Within DFT-HSE06, Mg4Te3Se (P-4m2) (remark: without LO-TO splitting) is found to have a highest phonon wavenumber at q = 0 (without LO–TO splitting) of 296 cm^-1.
Within DFT-r2SCAN, cubic PoO₂ (Fm3̄m) (remark: without LO-TO splitting) is found to have a highest phonon wavenumber at q = 0 (without LO–TO splitting) of 465 cm^-1.
Mg2CdSe3 (Cc) was studied in r²SCANh (remark: without LO-TO splitting), where its highest phonon wavenumber at q = 0 (without LO–TO splitting) equals 300 cm^-1.
Within DFT-r2SCAN, Y3Cu3Sb4 (I-43d) (remark: without LO-TO splitting) is found to have a highest phonon wavenumber at q = 0 (without LO–TO splitting) of 204 cm^-1.
Within r²SCANh, monoclinic BaN₃Cl (P2₁/m) (remark: without LO-TO splitting) is found to have a highest phonon wavenumber at q = 0 (without LO–TO splitting) of 2169 cm^-1.
tetragonal SnHgMgSiP₄ (I4̄) was studied in r²SCANh (remark: without LO-TO splitting), where its highest phonon wavenumber at q = 0 (without LO–TO splitting) equals 472 cm^-1.
Within DFT-r2SCAN, monoclinic ScBiCa₂O₆ (P2₁/c) (remark: without LO-TO splitting) is found to have a highest phonon wavenumber at q = 0 (without LO–TO splitting) of 678 cm^-1.
Within PBE0, cubic Y₂CaO₄ (Fd3̄m) (remark: without LO-TO splitting) is found to have a highest phonon wavenumber at q = 0 (without LO–TO splitting) of 565 cm^-1.